When Ba2CuAu (space group R3m) (fixed Ba2CuZn cell) is calculated with GGA-PBEsol, the density of states within about 0.2 eV of the Fermi level is 0.657 states/eV per atom, the mean Fermi velocity is 3.571 10⁵ m/s, the Drude plasma energy (mean over directions) is 2.721 eV, the Drude plasma energy (in the basal plane) is 2.828 eV, the Drude plasma energy (along c) is 2.491 eV and the resistivity times mean free path, ρλ (mean over directions) is 30.78 10⁻¹⁶ Ω m².
We ran HSE06 on MgPtNiAl (space group F-43m) and found that its density of states within about 0.2 eV of the Fermi level is 0.367 states/eV per atom, its mean Fermi velocity is 8.662 10⁵ m/s, its elastic constant C11 is 138.3 GPa, its elastic constant C12 is 152.7 GPa and its elastic constant C44 is 85.01 GPa.